Simulation summary

crystal; space group; method; mean atomic volume [Å^3/atom]
PdNb2Te6; C2/m; r2SCAN+D3(BJ)-ATM; 27.5
orthorhombic Co₆Pd₂FeNi; Amm2; EAM (force field); 12.0
tetragonal LiSr₄Ta₂NbO₁₂; I4/mmm; MACE-MPA-0 (machine-learned potential); 13.5
orthorhombic RhIrPt₂; F222; DFT (PBEsol); 14.4